The 119Sn Mössbauer spectrum of CuSe2SnTeY [Cmcm] was studied in r2SCAN+rVV10, where its isomeric shift of Sn referred to CaSnO3 or SnO2 equals 3.85 mm/s, its quadrupolar splitting for Sn equals -0.34 mm/s, its zz component of the Sn electric-field-gradient tensor in its principal axis system equals 4.05 ×10²¹ V/m² and its η_Q(Sn) equals 0.37.

Within DFT (r2SCAN), the 119Sn Mössbauer spectrum of Ca3MgSn [Cmcm] is found to have an isomeric shift of Sn referred to CaSnO3 or SnO2 of 1.80 mm/s, a quadrupolar splitting for Sn of 0.68 mm/s, a zz component of the Sn electric-field-gradient tensor in its principal axis system of -7.95 ×10²¹ V/m² and a η_Q(Sn) of 0.43.

The 119Sn Mössbauer spectrum of RhS3Sn [P21/m] was studied in r2SCAN+rVV10, where its isomeric shift of Sn referred to CaSnO3 or SnO2 equals 2.37 mm/s, its quadrupolar splitting for Sn equals 0.36 mm/s, its zz component of the Sn electric-field-gradient tensor in its principal axis system equals -4.38 ×10²¹ V/m² and its η_Q(Sn) equals 0.18.

The 119Sn Mössbauer spectrum of ScMgInSn [Pmmm] was studied in DFT (r2SCAN), where its isomeric shift of Sn referred to CaSnO3 or SnO2 equals 1.99 mm/s, its quadrupolar splitting for Sn equals -1.40 mm/s, its zz component of the Sn electric-field-gradient tensor in its principal axis system equals 15.4 ×10²¹ V/m² and its η_Q(Sn) equals 0.79.

Within DFT (r2SCAN), the 119Sn Mössbauer spectrum of Cu2NiSn [P4/mmm] is found to have an isomeric shift of Sn referred to CaSnO3 or SnO2 of 1.43 mm/s, a quadrupolar splitting for Sn of -0.36 mm/s, a zz component of the Sn electric-field-gradient tensor in its principal axis system of 4.32 ×10²¹ V/m² and a η_Q(Sn) of 0.00.

The 119Sn Mössbauer spectrum of BaGaPdSn [R3m] was studied in DFT (r2SCAN), where its isomeric shift of Sn referred to CaSnO3 or SnO2 equals 2.00 mm/s, its quadrupolar splitting for Sn equals 0.28 mm/s, its zz component of the Sn electric-field-gradient tensor in its principal axis system equals -3.33 ×10²¹ V/m² and its η_Q(Sn) equals 0.00.

The 119Sn Mössbauer spectrum of Br3Cs3I4Sn2 [Imm2] was studied in r2SCAN+rVV10, where its isomeric shift of Sn referred to CaSnO3 or SnO2 equals 3.94 mm/s, its quadrupolar splitting for Sn equals 0.22 mm/s, its zz component of the Sn electric-field-gradient tensor in its principal axis system equals -2.28 ×10²¹ V/m² and its η_Q(Sn) equals 0.97.

The 119Sn Mössbauer spectrum of Sc2Pd9Sn [P4/mmm] was studied in DFT (r2SCAN), where its isomeric shift of Sn referred to CaSnO3 or SnO2 equals 1.73 mm/s, its quadrupolar splitting for Sn equals 0.01 mm/s, its zz component of the Sn electric-field-gradient tensor in its principal axis system equals -0.076 ×10²¹ V/m² and its η_Q(Sn) equals 0.00.